Computed values

[PBEsol ΔSCF on r2SCAN+rVV10 geometries] bare NiAl (110) substrate, C atom (bonded to O and Ni, and to Ni of the surface; one of 2 alike) of intact adsorbed Ni(CO)4, coverage 1.08 × 10¹⁴ cm⁻² (remark: its lab check passed, but had no case like this; partly dissociated, with a bond stretched by over 18%; at best metastable, as a reacted form is lower): C 1s core-electron binding energy (CEBE) from EF on a scale anchored to one measured line = 286.18 eV
[ωB97M-V//r2SCAN+rVV10] NH3 adsorbed on bare tetragonal SrTiO3(001) with SrO termination, molecular adsorption, coverage 0.83 nm⁻² (remark: the real surface's reconstruction is left out): adsorption energy (negative if bound) = -0.70 eV
[G0W0 from r2SCAN + r2SCAN relaxation energies] polar orthorhombic HfO2 (space group Pca21), interstitial Ar atom (Ar_i) (remark: the carriers may be the host's own; a lower state may be missing; a charge may not be stable; the host's gap may be too narrow; the carriers probably lie mostly on the host's atoms; not converged with the cell's size; not checked against measurements): ε(0/-) − Ev = 5.45 eV, ε(-/2-) − Ev = 5.13 eV
[harmonic transition-state theory on rev-vdW-DF2] cyclo[C(CH2CH3)CHCH(O)CHCH]* → EtCp* + O* on Ru(10-11) (remark: this method missed its lab check on barriers): log10 of the forward rate coefficient in s⁻¹ at 200 °C = 7.6, log10 of the forward rate coefficient in s⁻¹ at 300 °C = 8.6, log10 of the forward rate coefficient in s⁻¹ at 400 °C = 9.4, log10 of the backward rate constant in site⁻¹ s⁻¹ at 300 °C and unit coverages = -2.9
[optB88-vdW//rev-vdW-DF2] NO adsorbed on Al/Ir-terminated IrAl(110) (remark: the same calculation in rev-vdW-DF2 missed its lab check): adsorption energy E_ads (negative = bound) = -1.91 eV, ΔE_form with NH3, H2O and H2 gases as the energy reference = 2.19 eV
[transition-state theory on HSE06-D3(BJ)//r2SCAN+rVV10] hydroxylated m-ZrO2(-111) with 4.5 bridging OH/nm², reaction RuCpEt(CO)2 → Ru(C5H5)(CO)2* + Et* (RuCpEt(CO)2 = dicarbonyl(cyclopentadienyl)(ethyl)ruthenium), 1.33 nm² slab cell, gas phase at 10 Pa (remark: r2SCAN+rVV10 missed its lab check on sticking probabilities; a higher saddle may lie on the way; a lower path may exist; the saddle covers only part of the step; with estimated vibrations): log k (base 10, k in s⁻¹) for the surface reaction from the adsorbed state at 250 °C = -5.8
[rev-vdW-DF2] SiH2Cl adsorbed on the Ni(111) surface (remark: this method missed its lab check): ΔE_form with SiH4, HCl and H2 gases as the energy reference = -2.52 eV
[HSE] absorbed moisture (a single H2O, molecular or as two -OH groups) in InGaZnO4 quenched to the amorphous state at 3 K/ps, at a site beside a void where it rests at charge 0 as two hydroxyls, with O bonded to Ga at 1.91 Å, Zn at 2.01 Å, Zn at 2.09 Å, and O bonded to Ga at 2.01 Å, In at 2.26 Å, Fermi level at the conduction band minimum, against water vapour (remark: a learned potential made the glass; not checked against measurements, and a related check on crystals missed; without dispersion; one site in one model): formation energy of the defect in the 0 charge state = -1.14 eV